Mo2IrCo intermetallic in P4/mmm, (110)-oriented surface, film thickness 7.6 Å by HISS -> calculated band gap 0.0 eV
Pb2ZnHgTe4 in P2/m by DFT-PBEsol -> calculated band gap 0.0 eV